formula & case & functional & remark & result \\
\hline
gaseous AlH3(CO) & name: carbonyltrihydridoaluminium & ωB97M-V//ωB97X-D3(BJ) & - & H 1s component of the MO emptied upon vertical ionization 69 %; Al 3p component of the MO emptied upon vertical ionization 25 %; weight of the vertical-ionisation hole orbital outside the span of the occupied free-atom shells 4 %; hole-orbital RMS radius (vertical ionisation) 1.7 Å \\
gaseous AlH3(AsH3) & name: (arsine)trihydridoaluminium & ωB97M-V//ωB97X-D3(BJ) & - & H 1s component of the MO emptied upon vertical ionization 70 %; Al 3p component of the MO emptied upon vertical ionization 25 %; weight of the vertical-ionisation hole orbital outside the span of the occupied free-atom shells 4 %; hole-orbital RMS radius (vertical ionisation) 1.8 Å \\
gaseous SiH4 & name: silane & ωB97M-V//ωB97X-D3(BJ) & - & H 1s component of the MO emptied upon vertical ionization 59 %; Si 3p component of the MO emptied upon vertical ionization 37 %; weight of the vertical-ionisation hole orbital outside the span of the occupied free-atom shells 4 %; hole-orbital RMS radius (vertical ionisation) 1.6 Å \\
gaseous NiH2 & name: nickel dihydride & ωB97M-V//ωB97X-D3(BJ) & a ground state's spin is unsure; spin-contaminated & H 1s component of the MO emptied upon vertical ionization 86 %; Ni 3d component of the MO emptied upon vertical ionization 9 %; weight of the vertical-ionisation hole orbital outside the span of the occupied free-atom shells 5 %; hole-orbital RMS radius (vertical ionisation) 1.7 Å \\
gaseous ReH3 & name: rhenium trihydride & ωB97M-V//ωB97X-D3(BJ) & a ground state's spin is unsure & H 1s component of the MO emptied upon vertical ionization 48 %; Re 5d component of the MO emptied upon vertical ionization 38 %; Re 6s component of the MO emptied upon vertical ionization 10 %; hole-orbital RMS radius (vertical ionisation) 1.7 Å \\
gaseous InH3(C2H4) & name: (ethylene)trihydridoindium & ωB97M-V//ωB97X-D3(BJ) & - & H 1s component of the MO emptied upon vertical ionization 67 %; In 5p component of the MO emptied upon vertical ionization 28 %; hole-orbital RMS radius (vertical ionisation) 1.8 Å \\
gaseous BH3(PH3) & name: trihydrido(phosphine)boron & ωB97M-V//ωB97X-D3(BJ) & - & H 1s component of the MO emptied upon vertical ionization 53 %; B 2p component of the MO emptied upon vertical ionization 36 %; P 3p component of the MO emptied upon vertical ionization 4 %; weight of the vertical-ionisation hole orbital outside the span of the occupied free-atom shells 6 %; hole-orbital RMS radius (vertical ionisation) 1.5 Å \\
gaseous BH3(NH3) & name: amminetrihydridoboron & ωB97M-V//ωB97X-D3(BJ) & - & H 1s component of the MO emptied upon vertical ionization 55 %; B 2p component of the MO emptied upon vertical ionization 39 %; weight of the vertical-ionisation hole orbital outside the span of the occupied free-atom shells 5 %; hole-orbital RMS radius (vertical ionisation) 1.4 Å \\